Task: estimate the GGA-PBEsol result for AsGa$_3$Sb$_2$ (space group P3m1, #156) (with the lattice vectors of In$_3$AsSb$_2$) (remark: doubtful).
Answer: density of states within about 0.2 eV of the Fermi energy 0.078 states/eV per atom

Task: estimate the GGA-PBEsol result for cobalt palladium germanide (CoPdGe) (space group P4/nmm, #129).
Answer: V/N 13.3 Å³/atom

Task: estimate the PBE+D3(BJ) result for half-Heusler AuMgSn (space group F$\bar{4}$3m, #216) (at 1.5 GPa).
Answer: density of states within about 0.2 eV of the Fermi energy 0.321 states/eV per atom and average electron speed at the Fermi level 10.73 10⁵ m/s

Measurements on TaC (Fm-3m) find a bulk modulus of 330 GPa.
Q: What does GGA-PBE give for TaC (tantalum carbide) (space group P6$_3$/mmc, #194)?
A: The B$_0$ is 258 GPa.

Q: What does GGA-PBE give for indium gallium phosphide (In$_2$GaP$_3$) (space group P3m1, #156)?
A: The m$_h$* (harmonic average over directions) is 0.119 m_e.

Q: What does GGA-PBE give for tin carbide (Sn$_3$C$_5$) (space group P$\bar{4}$3m, #215)?
A: The formation energy is 1.16 eV/atom.

Q: What does PBE+D3(BJ) give for MgSnO2 (space group P4mm) (on the lattice of CdSnO2) (remark: doubtful)?
A: The m$_h$* (harmonic average over directions) is 1.064 m_e.

Task: estimate the PET-OMAD-S (machine-learned potential) result for zirconium hafnium nitride (Zr$_3$Hf$_3$N$_8$) (space group Imm2, #44).
Answer: polycrystalline shear modulus in the Voigt-Reuss-Hill approximation 117.2 GPa, Hill-averaged Young's modulus 296.8 GPa, polycrystalline Poisson's ratio ν (Hill average) 0.266, longitudinal sound speed in the polycrystalline material 6.649 km/s, polycrystalline transverse sound velocity 3.752 km/s and Θ$_D$ (elastic) 526.8 K

Q: What does GGA-PBE give for rock-salt CaS (space group Fm-3m) (+2.25% shear strain between [110] and [001])?
A: The mean nearest-neighbor separation is 2.859 Å, the minimum first-shell distance around Ca is 2.859 Å and the distance from Ca to its farthest first-shell neighbor is 2.859 Å.

Q: What does AM05 give for tungsten silicide (W$_2$Si) (space group Ibam, #72)?
A: The formation energy is -0.22 eV/atom.

Q: What does r2SCANh give for strontium calcium selenide (Sr$_3$CaSe$_4$) (space group Cmmm, #65)?
A: The theoretical E$_g$^dir is 3.215 eV.

Q: What does PET-OMat-S+D3(BJ) (machine-learned potential) give for GaIn$_3$S$_2$Se$_2$ (space group P3m1, #156) ((0001)-plane biaxial strain: -3%)?
A: The lowest optical phonon frequency at Γ (imaginary shown as negative) is 20.10 1/cm.

Q: What does DFT-LDA give for Cs2In2Br3F3 (space group R3m)?
A: The a is 7.211 Å, the unit-cell parameter c is 17.25 Å, the calculated density is 5.080 g cm⁻³, the mean nearest-neighbor separation is 2.524 Å, the minimum first-shell distance around In is 2.076 Å and the distance from In to its farthest first-shell neighbor is 2.560 Å.

Q: What does SCAN give for the Y-Ga compound YGa$_3$ (space group Pm$\bar{3}$m, #221) (remark: doubtful)?
A: The average electron speed at the Fermi level is 7.958 10⁵ m/s.

Task: estimate the HSE06@PBE result for N$_4$Pb$_2$Si (space group I$\bar{4}$2d, #122).
Answer: theoretical E$_g$^dir 0.585 eV

Task: estimate the GGA-PBEsol result for magnesium indium gallium oxide (MgInGaO$_4$) (space group R3m, #160) (remark: without LO-TO splitting).
Answer: highest optical phonon frequency at Γ 645 1/cm